B8 MgTe | r2SCAN+rVV10 | bulk modulus 52 GPa
BeTeO4 (I-4, no. 82) | DFT (r2SCAN) | formation enthalpy -1.5 eV/atom